[RPBE//rev-vdW-DF2] reaction Pt(CH3)2(CO)2(g) + 2 SiH3Cl(g) → PtSi(s) + SiCl2(g) + 2 CO(g) + 3 H2(g) + 2 CH3(g) (remark: this method missed its lab check, putting depositions too far uphill): reaction energy without zero-point or thermal corrections = 4.04 eV, reaction free energy at 200 °C with each gas at 1 bar = 0.50 eV, reaction free energy at 300 °C with each gas at 1 bar = -0.14 eV, reaction free energy at 400 °C with each gas at 1 bar = -0.78 eV
[r2SCAN+rVV10//rev-vdW-DF2] the reaction IrF6(g) + 3/2 N2H4(g) → Ir(s) + 3/2 N2(g) + 6 HF(g) (remark: this method missed its lab check, putting depositions too far uphill): reaction energy without zero-point or thermal corrections = -5.99 eV, reaction free energy at 200 °C with each gas at 1 bar = -9.70 eV, reaction free energy at 300 °C with each gas at 1 bar = -10.40 eV, reaction free energy at 400 °C with each gas at 1 bar = -11.10 eV
[optB88-vdW//rev-vdW-DF2] reaction 10/3 RhAl(s) + [RhCl(CO)2]2(g) → 4/3 Al2O3(s) + 2/3 AlCl3(s) + 16/3 Rh(s) + 4 C(s) (remark: this method missed its lab check, putting depositions too far uphill): reaction energy without zero-point or thermal corrections = -12.07 eV, reaction free energy at 200 °C with each gas at 1 bar = -10.10 eV, reaction free energy at 300 °C with each gas at 1 bar = -9.71 eV, reaction free energy at 400 °C with each gas at 1 bar = -9.32 eV
[RPBE//rev-vdW-DF2] reaction 7/3 Al3Sc(s) + Al(C2H5)3(g) → 2 Al4C3(s) + 7/3 ScH2(s) + 31/6 H2(g) (remark: this method missed its lab check, putting depositions too far uphill): reaction energy without zero-point or thermal corrections = 1.66 eV, reaction free energy at 200 °C with each gas at 1 bar = -1.27 eV, reaction free energy at 300 °C with each gas at 1 bar = -1.56 eV, reaction free energy at 400 °C with each gas at 1 bar = -1.87 eV
[optB88-vdW//rev-vdW-DF2] reaction 2 TaCl5(g) + 13/2 [AlH(CH3)2]2(g) → Ta2Al(s) + 5 Al(CH3)3(g) + 4 Al(CH3)2Cl(g) + 3 Al(CH3)Cl2(g) + 13/2 H2(g) (remark: this method missed its lab check, putting depositions too far uphill): reaction energy without zero-point or thermal corrections = 0.67 eV, reaction free energy at 200 °C with each gas at 1 bar = -6.92 eV, reaction free energy at 300 °C with each gas at 1 bar = -8.38 eV, reaction free energy at 400 °C with each gas at 1 bar = -9.85 eV
[RPBE//rev-vdW-DF2] reaction 1/2 NiSi(s) + SiH2I2(g) → 1/2 NiSi2(s) + 1/2 SiI4(g) + H2(g) (remark: not checked against measurements): reaction energy without zero-point or thermal corrections = 0.05 eV, reaction free energy at 200 °C with each gas at 1 bar = -0.13 eV, reaction free energy at 300 °C with each gas at 1 bar = -0.16 eV, reaction free energy at 400 °C with each gas at 1 bar = -0.19 eV
[RPBE//rev-vdW-DF2] the reaction 1/2 IrSi(s) + Ir(C2H4)2Cp(g) → 1/2 Ir3Si(s) + 23/4 C(s) + 13/4 CH4(g) (remark: this method missed its lab check, putting depositions too far uphill): reaction energy without zero-point or thermal corrections = -4.39 eV, reaction free energy at 200 °C with each gas at 1 bar = -5.69 eV, reaction free energy at 300 °C with each gas at 1 bar = -5.94 eV, reaction free energy at 400 °C with each gas at 1 bar = -6.17 eV
[optB88-vdW//rev-vdW-DF2] the reaction 31 Ni(CH2CHCH2)Cp(g) + 12 SiCl4(g) + 55 H2(g) → Ni31Si12(s) + 31 CpH(g) + 31 CH3CHCH2(g) + 48 HCl(g) (remark: this method missed its lab check, putting depositions too far uphill): reaction energy without zero-point or thermal corrections = -13.05 eV, reaction free energy at 200 °C with each gas at 1 bar = -24.07 eV, reaction free energy at 300 °C with each gas at 1 bar = -27.42 eV, reaction free energy at 400 °C with each gas at 1 bar = -30.51 eV
[RPBE//rev-vdW-DF2] the reaction Rh(C2H4)2(acac)(g) + 7 O2(g) → Rh(s) + 7 CO2(g) + 2 CO(g) + 15/2 H2(g), acac: acetylacetonate (remark: this method missed its lab check, putting depositions too far uphill): reaction energy without zero-point or thermal corrections = -24.75 eV, reaction free energy at 200 °C with each gas at 1 bar = -31.04 eV, reaction free energy at 300 °C with each gas at 1 bar = -32.07 eV, reaction free energy at 400 °C with each gas at 1 bar = -33.12 eV
[r2SCAN+rVV10//rev-vdW-DF2] reaction Cu(dmap)2(g) + 4 AlH3(N(CH3)3)(g) → CuAl2(s) + 2 AlH2(dmap)(g) + 4 N(CH3)3(g) + 4 H2(g), dmap: 1-dimethylamino-2-propoxide (remark: this method missed its lab check, putting depositions too far uphill): reaction energy without zero-point or thermal corrections = -3.28 eV, reaction free energy at 200 °C with each gas at 1 bar = -6.54 eV, reaction free energy at 300 °C with each gas at 1 bar = -7.16 eV, reaction free energy at 400 °C with each gas at 1 bar = -7.80 eV
[rev-vdW-DF2] reaction Ru(Me-amd)2(CO)2(g) + 4 O2(g) → Ru(s) + 4 CO2(g) + 4 HCN(g) + 2 CO(g) + 7 H2(g), Me-amd: N,N'-dimethylacetamidinate (remark: this method missed its lab check, putting depositions too far uphill): reaction energy without zero-point or thermal corrections = -6.27 eV, reaction free energy at 200 °C with each gas at 1 bar = -15.58 eV, reaction free energy at 300 °C with each gas at 1 bar = -17.16 eV, reaction free energy at 400 °C with each gas at 1 bar = -18.75 eV
[RPBE//rev-vdW-DF2] the reaction 3 Ir(Me-amd)(CO)2(g) + 5/2 Si2H6(g) → Ir3Si5(s) + 3 CH3CHNCH3(g) + 3 HCN(g) + 6 CO(g) + 9 H2(g), Me-amd: N,N'-dimethylacetamidinate (remark: this method missed its lab check, putting depositions too far uphill): reaction energy without zero-point or thermal corrections = 3.14 eV, reaction free energy at 200 °C with each gas at 1 bar = -7.42 eV, reaction free energy at 300 °C with each gas at 1 bar = -9.32 eV, reaction free energy at 400 °C with each gas at 1 bar = -11.23 eV
[RPBE//rev-vdW-DF2] the reaction Sc(N(CH3)2)3(g) + 3 [Al(CH3)2Cl]2(g) + 3 H2(g) → Al3Sc(s) + 3 Al(CH3)Cl2(g) + 3 HCN(g) + 12 CH4(g) (remark: this method missed its lab check, putting depositions too far uphill): reaction energy without zero-point or thermal corrections = -1.04 eV, reaction free energy at 200 °C with each gas at 1 bar = -8.12 eV, reaction free energy at 300 °C with each gas at 1 bar = -9.55 eV, reaction free energy at 400 °C with each gas at 1 bar = -10.95 eV
[optB88-vdW//rev-vdW-DF2] the reaction Co(tmeda)Cl2(g) + 3 SiH3N(CH3)2(g) → CoSi2(s) + tmeda(g) + 3 CH3NCH2(g) + SiCl2(g) + 6 H2(g), tmeda: tetramethylethylenediamine (remark: this method missed its lab check, putting depositions too far uphill): reaction energy without zero-point or thermal corrections = 3.58 eV, reaction free energy at 200 °C with each gas at 1 bar = -1.44 eV, reaction free energy at 300 °C with each gas at 1 bar = -2.30 eV, reaction free energy at 400 °C with each gas at 1 bar = -3.18 eV
[RPBE//rev-vdW-DF2] reaction 2 Ni(acac)2(g) + 1/2 Si2Cl6(g) + 31/2 H2(g) → Ni2Si(s) + 10 C2H4(g) + 3 HCl(g) + 8 H2O(g), acac: acetylacetonate (remark: this method missed its lab check, putting depositions too far uphill): reaction energy without zero-point or thermal corrections = -1.00 eV, reaction free energy at 200 °C with each gas at 1 bar = -3.57 eV, reaction free energy at 300 °C with each gas at 1 bar = -4.45 eV, reaction free energy at 400 °C with each gas at 1 bar = -5.26 eV
[r2SCAN+rVV10//rev-vdW-DF2] reaction Mo(acac)3(g) + 9 O2(g) → Mo(s) + 9 CO2(g) + 6 CO(g) + 21/2 H2(g), acac: acetylacetonate (remark: this method missed its lab check, putting depositions too far uphill): reaction energy without zero-point or thermal corrections = -22.52 eV, reaction free energy at 200 °C with each gas at 1 bar = -34.48 eV, reaction free energy at 300 °C with each gas at 1 bar = -36.52 eV, reaction free energy at 400 °C with each gas at 1 bar = -38.57 eV